First-principles data

Crystal	Symmetry	Functional	Result
TcMg3H7	No. 194	DFT (r2SCAN)	conduction-band density-of-states effective mass 3.6 m_0; CB effective density of states at 300 K 1.7e+20 per cm³; energy offset of the second conduction band from the first 0.25 eV; effective hole mass 4.4 m_0; m*_DOS,h 12 m_0; effective density of states in the valence band at 300 K 1.1e+21 per cm³
C16H14IN3O2	No. 1	r²SCAN+rVV10	conduction-band density-of-states effective mass 13 m_0; CB effective density of states at 300 K 1.2e+21 per cm³; energy offset of the second conduction band from the first 0.14 eV; effective hole mass 7.9 m_0; m*_DOS,h 7.0 m_0; effective density of states in the valence band at 300 K 4.7e+20 per cm³
RuCoCaO6	No. 149	r²SCAN+U	conduction-band density-of-states effective mass 5.1 m_0; CB effective density of states at 300 K 2.9e+20 per cm³; ΔE to next CB (same spin) 0.06 eV; effective hole mass 4.5 m_0; m*_DOS,h 5.1 m_0; effective density of states in the valence band at 300 K 2.9e+20 per cm³
Zn2LuNaF8	No. 97	DFT (r2SCAN)	conduction-band density-of-states effective mass 0.56 m_0; CB effective density of states at 300 K 1e+19 per cm³; energy offset of the second conduction band from the first 2.87 eV; effective hole mass 2.6 m_0; m*_DOS,h 5.5 m_0; effective density of states in the valence band at 300 K 3.2e+20 per cm³